First-principles data

compound  space group  system  theory  remark  result
PdK2Te2(100) surface  Immm, No. 71  8.0 Å thin film  vdW-DF-cx  -  work function 3.0 eV
Tl5In3C6  Pm  -  GGA-PBEsol  -  volume per atom 18 A^3/atom
Cd5SSe4  I-4, No. 82  neutral missing cadmium atom (next to 1 S and 3 Se), 30-atom supercell  r2SCAN meta-GGA  doubtful: the moment doesn't fit the electron count, so bands are partly filled on this k-mesh  total spin moment m_s of the cell 1.744 μB; largest on-site spin moment 0.263 μB
MoCu2Se4  P-42m, No. 111  2D sheet, thickness of 2 layers  HSE06 hybrid DFT  -  EA 4.2 eV
AuPd8  I4/mmm, No. 139  neutral gold-on-palladium antisite defect (next to 2 Au and 10 Pd), 27-atom supercell  HSE06 hybrid DFT  -  average DOS within approximately ±0.4 eV of the Fermi level 1.135 states/eV per atom
V2CuO6(110) surface  P-1, No. 2  6.4 Å thin film  HISS  -  computed VBM–CBM gap 4.5 eV
TaZr2HfN4  P3m1, No. 156  neutral missing zirconium atom (site 2 of 2), 32-atom supercell  r²SCAN+SOC  -  average DOS within approximately ±0.4 eV of the Fermi level 0.320 states/eV per atom
CuYF6  R-3, No. 148  neutral yttrium-on-copper antisite defect, 32-atom supercell  DD-PBE0  doubtful  computed largest eigenvalue gap in the neighborhood of the Fermi level 5.783 eV
Cd2Na2PSb  Cm, No. 8  -  GGA-PBEsol  -  volume per atom 24 A^3/atom
Pd5ScTe  P4/mmm, No. 123  sulfur-on-tellurium substitution, 1 of 4 replaced  r²SCAN+rVV10+SOC  -  average DOS within approximately ±0.4 eV of the Fermi level 0.358 states/eV per atom
Al4PtCa  Cmcm, No. 63  -  HISS  -  computed VBM–CBM gap 0.0 eV
InAuMgCa(010) surface  Cmc21, No. 36  15.6 Å thin film  MGGAC  -  average DOS within approximately ±0.2 eV of the Fermi level 0.406 states/eV per atom
BiNa2KBr6  R3, No. 146  neutral missing sodium atom (site 2 of 2), 30-atom supercell  r2SCAN meta-GGA  -  total spin moment m_s of the cell 1 μB; largest on-site spin moment 0.095 μB
Ti7HfN4  Imm2, No. 44  neutral missing nitrogen atom (site 2 of 3), 36-atom supercell, elemental reference states  PET-MAD-S 1.6 (machine-learned potential)  -  ΔE_f 4.8 eV
Au4CuPd3  Cmmm, No. 65  -  r2SCAN meta-GGA  -  average DOS within approximately ±0.4 eV of the Fermi level 0.488 states/eV per atom; E_mix (ref. Pd3Cu5 and Pd3Au5, both Cmmm) -8.359 meV/atom
CuRh2W(100) surface  I4/mmm, No. 139  9.6 Å thin film  MS1  doubtful: it includes the strain energy of another functional's geometry  E_surf 2.9 J m-2
Sn2HfS6  C2/m, No. 12  2D sheet, 1-layer-thick film  r²SCAN+D3(BJ)  -  cleaving energy 0.3 J m-2
Tl5Br4I  C2/m  (110) surface, 8.9 Å film  HSE06 hybrid DFT  -  E_surf 0.1 J m-2
GeTe2  I-4, No. 82  gallium-on-germanium substitution, 1 of 10 replaced  HSE06 hybrid DFT  -  computed gap between the highest occupied and lowest unoccupied levels 0.000 eV
AlCuNi2(110) surface  Pmmm, No. 47  10.3 Å thin film  PET-OMat-S (machine-learned potential)  -  E_surf 1.7 J m-2
CrTi2(101) surface  I4/mmm, No. 139  11.6 Å thin film  HSE06 hybrid DFT  doubtful: it includes the strain energy of another functional's geometry  E_surf 2.5 J m-2
LaKSSe(11-20) surface  R3m, No. 160  6.5 Å thin film  r²SCAN+SOC  -  valence band maximum below the vacuum level 4.3 eV
TiRuSi  Pnma  (100) surface, 9.0 Å film  PET-MAD-S 1.6 (machine-learned potential)  -  E_surf 2.7 J m-2
Pd3B2  R-3c, No. 167  -  DFT-LDA  -  computed VBM–CBM gap 0.0 eV
Ti5Ru3  P4/mmm  (110) surface, 4.3 Å film  SOGGA  -  average DOS within approximately ±0.2 eV of the Fermi level 1.307 states/eV per atom
Sb3Te2Se2  C2/m  S substituting for Te, 25% S  GGA-PBEsol  -  average DOS within approximately ±0.4 eV of the Fermi level 0.385 states/eV per atom
In8P7As  Pmmm, No. 47  neutral lithium interstitial, 32-atom supercell  N12  -  average DOS within approximately ±0.4 eV of the Fermi level 0.436 states/eV per atom
Zr3HfS8  Cm, No. 8  -  r²SCAN+D3(BJ)  doubtful  electron effective mass 0.74 m₀
Zn2AuZr  F-43m, No. 216  cadmium-on-zinc substitution (next to 4 Au and 4 Zn), 1 of 16 replaced  MACE-MPA-0 (machine-learned potential)  -  energy of substitution 0.1 eV
Co9Y2Lu  R-3m, No. 166  -  N12  doubtful: it includes the strain energy of another functional's geometry  ΔH_f -0.2 eV per atom
Ge3Si  P21/m, No. 11  neutral germanium-on-silicon antisite defect, 32-atom supercell  r2SCAN meta-GGA  -  avg. 1NN radial relaxation around the defect (+ outward, − inward) 0.039 Å; largest atomic shift in the host crystal 0.041 Å
AlPt2CaSi(100) surface  P4/nmm, No. 129  4.1 Å thin film  r²SCAN+SOC  doubtful: it includes the strain energy of another functional's geometry  E_surf 1.2 J m-2